{"compound": "Cu2InAlO4", "space_group": "P2/m", "system": "(001) in-plane biaxial strain of -1.6%", "method": "MACE-MPA-0 (machine-learned potential)", "energy relative to the unstrained cell [meV/atom]": 5.094, "mean in-plane stress, positive in tension [GPa]": -4.260}
{"compound": "ZrTiN2", "space_group": "P-3m1", "system": "in the unit cell of ZrMoN2", "method": "DFT-PBE", "mean distance to the nearest neighbour [Å]": 2.202, "mean distance from the Ti site to its 6 nearest neighbours [Å]": 2.145}